Calculated properties

- interface between Sr and α-Ga2O3 (0001): DFT (r2SCAN) interface energy -3.10 J/m²